SnAuHo (No. 186)
functional: r2SCAN
⟨V_Bader⟩(Ho): 17.1 Å³
⟨V_Bader⟩(Au): 27.3 Å³
⟨V_Bader⟩(Sn): 25.2 Å³

vanadium(III) fluoride (No. 15)
functional: r2SCAN+U
⟨V_Bader⟩(V): 7.8 Å³
⟨V_Bader⟩(F): 14.1 Å³

IrLa₂Rb₂O₇ (No. 167)
functional: r2SCAN
⟨V_Bader⟩(Rb): 22.0 Å³
⟨V_Bader⟩(La): 18.9 Å³
⟨V_Bader⟩(Ir): 10.4 Å³
⟨V_Bader⟩(O): 14.0 Å³

ThCr2Si2-type Co₂TlS₂
functional: r2SCAN
⟨V_Bader⟩(Tl): 26.9 Å³
⟨V_Bader⟩(Co): 11.4 Å³
⟨V_Bader⟩(S): 22.2 Å³